Ti6Si2B (P-62m, No. 189) by the RPA on formation and cohesion (on r²SCAN's orbitals) → cohesive energy in the random-phase approximation 5.32 eV per atom
NiRhAl2 (P4/mmm, No. 123) by r²SCAN → theoretical energy band gap 0.0 eV